Simulation summary

| formula | theory | calculated band-gap energy [eV] |
|---|---|---|
| alpha-quartz-type GaAsO4 | HSE06 | 5.42 |